Computed values

[r²SCAN+rVV10] Se4N4 in C2/c: computed energy band gap = 2.05 eV
[r2SCAN] Li2MoO4 in R-3, neutral O vacancy: change in net spin moment caused by a single vacancy = 0.00 μB
[r2SCAN] lutetium titanium nitride LuTi7N8 in Fm-3m, cubic: V/N = 9.9 Å^3/atom
[r2SCAN] Na2Ba2YB3N6(001) in Fmmm, orthorhombic (remark: may be polar): E_surf = 1.26 J m-2
[r²SCAN+rVV10] GeS in P21/c, monoclinic: formation energy per atom = -0.26 eV atom⁻¹; vs experimental value: GeS (orthorhombic, Pnma): formation enthalpy = -69 kJ/mol
[r²SCAN+rVV10] calcium bismuth nitride CaBiN in Cmcm, orthorhombic: V/N = 22.1 Å^3/atom
[r2SCAN] LuNi4As2 in P42/mnm: V/N = 13.5 Å^3/atom
[r²SCAN+rVV10] SiTe in P21/c, monoclinic: computed minimum direct band gap = 0.29 eV, bandgap calculated with spin–orbit coupling (SOC) = 0.13 eV; vs experimental value: SiTe (amorphous): optical gap = 1.24 eV (mobility edge to mobility edge transition, pump-probe reflectivity)
[HSE06] lithium magnesium zirconium oxide Li2Mg3ZrO6 in C2/m, monoclinic: formation energy per atom = -2.81 eV atom⁻¹
[r²SCAN+U+rVV10] sodium copper oxide NaCuO2 in C2/m, monoclinic: V/N = 10.8 Å^3/atom
[r²SCAN+rVV10] bismuth selenide Bi10Se3 in R-3m, rhombohedral: formation energy per atom = -0.15 eV atom⁻¹
[HSEsol] rubidium thorium phosphide RbTh2P3 in P-3m1, trigonal: computed minimum direct band gap = 1.40 eV, bandgap calculated with spin–orbit coupling (SOC) = 1.27 eV, mass density = 6.16 g cm⁻³, energy relative to the most stable decomposition products = 48 meV per atom
[r2SCAN] Fe7Rh2Ga intermetallic in P4/mmm, tetragonal: bulk modulus K = 193 GPa
[r²SCAN+rVV10] cadmium antimonide CdSb2 in I4122, tetragonal: bulk modulus K = 36 GPa
[r2SCAN] vanadium chromium carbide VCr2C2 in Cmcm, orthorhombic: largest atomic magnetic moment = 1.83 μB, saturation magnetization = 0.00 T, abs((N_↑ − N_↓)/(N_↑ + N_↓)) at EF = 0.00 %, E(lowest non-FM order) − E(FM) = -117 meV per magnetic atom
[r2SCAN] ZrNb3N5 in Cm: bulk modulus K = 253 GPa